DFT results

| Crystal | System | Functional | Remark | Effective migration barrier over 10 Å, measured from the lowest site [eV] |
|---|---|---|---|---|
| La atom dissolved interstitially in amorphous Y2O3 | charge q = +3, average of all cells | PBEsol on r²SCAN geometries | not checked against measurements; a learned potential made the glass; may be too low, as a lower state was found; a lower path may be missing | 4.47 |
| an extra Rh atom in amorphous CaMgSi2O6 | charge +1, mean over cells | HSE06 on r²SCAN geometries | not checked against measurements; a learned potential made the glass; a lower path may be missing | 2.02 |
| an extra Ir atom in amorphous SrTiO3 | charge 0, mean over cells | PBEsol on r²SCAN geometries | not checked against measurements; a learned potential made the glass | 1.76 |
| Ta atom dissolved interstitially in amorphous InGaZnO4 | charge q = +5, average of all cells | r²SCAN+rVV10 on r²SCAN geometries | not checked against measurements; a learned potential made the glass; a saddle is unconfirmed; a lower path may be missing | 5.99 |
| Ir atom dissolved interstitially in amorphous MgAl2O4 | charge q = +1, average of all cells | r²SCAN | not checked against measurements; a learned potential made the glass; a lower path may be missing | 2.78 |
| an extra Ir atom in amorphous Ta3N5 | charge +2, mean over cells | HSE06 on r²SCAN geometries | not checked against measurements; a learned potential made the glass; a lower path may be missing; charge or spin leaves the guest in some cells | 2.60 |
| single Mo interstitial in amorphous SiOₓ, x = 1.75 | charge q = +1, average of all cells | DD-PBE0 on r²SCAN geometries | not checked against measurements; the glass is a bond-switching model | 0.99 |
| interstitial Ti in a-SiCN:H with 39 at.% H | charge q = 0, average of all cells | DD-PBE0 on r²SCAN geometries | not checked against measurements; the glass is a bond-switching model; an electronic state is unsure; a lower path may be missing | 3.76 |
| Ir atom dissolved interstitially in amorphous LaAlO3 | charge q = 0, average of all cells | HSE06 on r²SCAN geometries | not checked against measurements; a learned potential made the glass | 1.85 |
| Mo atom dissolved interstitially in amorphous Ta2O5 | charge q = +5, average of all cells | PBEsol on r²SCAN geometries | not checked against measurements; a learned potential made the glass; a lower path may be missing; a saddle is unconfirmed | 3.04 |
| Ca atom dissolved interstitially in amorphous HfO2 | charge q = +2, average of all cells | r²SCAN | not checked against measurements; a learned potential made the glass; a lower path may be missing | 3.99 |
| Rh atom dissolved interstitially in amorphous MgAl2O4 | charge q = +1, average of all cells | r²SCAN+rVV10 on r²SCAN geometries | not checked against measurements; a learned potential made the glass; a lower path may be missing | 2.25 |
| an extra Rh atom in amorphous SiOₓ with x = 1.5 | charge 0, mean over cells | HSE06 on r²SCAN geometries | not checked against measurements; the glass is a bond-switching model | 2.05 |
| an extra Rh atom in amorphous MgSiO3 | charge 0, mean over cells | r²SCAN | not checked against measurements; a learned potential made the glass | 1.83 |
| atomic Rh incorporated interstitially in silicon-rich a-SiN:H ([H] = 13 at.%) | charge q = 0, average of all cells | PBEsol on r²SCAN geometries | not checked against measurements; the glass is a bond-switching model | 2.56 |
| an extra Ca atom in amorphous ZrO2 | charge +2, mean over cells | DD-PBE0 on r²SCAN geometries | not checked against measurements; a learned potential made the glass; a lower path may be missing | 4.05 |
| extra Rh atom in borosilicate glass with four B to 15 Si | charge q = +1, average of all cells | r²SCAN+rVV10 on r²SCAN geometries | not checked against measurements; the glass is a bond-switching model | 0.59 |
| one extra Be atom in porous carbon-doped silicon oxide (SiCOH) with two methyl groups for each three Si | charge q = 0, average of all cells | PBEsol on r²SCAN geometries | not checked against measurements; the glass is a bond-switching model; a saddle is unconfirmed; a lower path may be missing | 2.61 |
| Ni atom dissolved interstitially in amorphous TiSi2O6 | charge q = 0, average of all cells | HSE06 on r²SCAN geometries | not checked against measurements; a learned potential made the glass; an electronic state is unsure | 1.40 |
| single Ir interstitial in amorphous SiOₓ, x = 1.5 | charge q = +1, average of all cells | DD-PBE0 on r²SCAN geometries | not checked against measurements; the glass is a bond-switching model; an electronic state is unsure; a lower path may be missing | 4.90 |
| Al atom dissolved interstitially in amorphous GeSe2 | charge q = +1, average of all cells | r²SCAN+rVV10 on r²SCAN geometries | not checked against measurements; a learned potential made the glass; the guest binds to a flaw of the glass in some cells; charge or spin leaves the guest in some cells; a lower path may be missing | 2.50 |
| interstitial metal impurity, Ca, in hydrogenated amorphous Si with 10 at.% H | charge q = +2, average of all cells | r²SCAN | not checked against measurements; a learned potential made the glass; a saddle is unconfirmed; a lower path may be missing | 2.31 |
| Mn atom dissolved interstitially in amorphous HfSiO4 | charge q = +2, average of all cells | DD-PBE0 on r²SCAN geometries | not checked against measurements; a learned potential made the glass | 1.73 |
| an extra Pt atom in amorphous Si2N2O | charge 0, mean over cells | HSE06 on r²SCAN geometries | not checked against measurements; a learned potential made the glass; the guest binds to a flaw of the glass in some cells | 3.03 |